Within r2SCAN-L, tetragonal NaBrF (space group I4/mmm, no. 139) is found to have an average electron effective mass of 0.85 m0.
Within GGA-PBEsol, rhombohedral Zn2Pb3Te5 (space group R-3m, no. 166) is found to have a density of electronic states g(E) within roughly 0.2 eV on either side of the Fermi level of 0.124 states/eV per atom.
C49 ZrSi2 (+1.5% uniaxial strain parallel to [100]) was studied in GGA-PBEsol (remark: doubtful: the k-mesh, or the interpolation on it, may be too coarse), where its density of electronic states g(E) within roughly 0.2 eV on either side of the Fermi level equals 0.244 states/eV per atom.
Within r²SCAN, monoclinic SnCdCs2TeSe3 (space group P21, no. 4) is found to have a harmonic mean of the directional hole effective masses of 0.773 m0 and an energy per atom referenced to the Cm atomic arrangement of -2.324 meV per atom.
Within MVS, monoclinic Cu2Ag2Co3 (space group Cm, no. 8) (under 5 GPa) is found to have a density of electronic states g(E) within roughly 0.2 eV on either side of the Fermi level of 0.708 states/eV per atom, a spin polarisation of the electronic states near the Fermi level of -64.25 % and a largest local magnetic moment (spin contribution) of 1.928 Bohr magnetons.
Within MACE-MPA-0 (machine-learned potential), rhombohedral Al3Se2 (space group R-3m, no. 166) is found to have a cell volume per atom of 19.9 Å³/atom.
monoclinic BiLa6SbO6 (space group Cm, no. 8) was studied in GGA-PBEsol, where its average electron effective mass equals 0.83 m0.
Within r²SCAN, Ca5Ir3S12 (space group P-62m) (+1.6% uniaxial strain along [1-100]) is found to have a lattice parameter along the a axis of 11.36 Å, a cell length c of 3.699 Å, a crystal density of 4.725 g cm⁻³, an average nearest-neighbor distance of 2.490 Å, a minimum first-shell distance around Ca of 2.751 Å and a longest Ca bond length in the first coordination shell of 2.966 Å.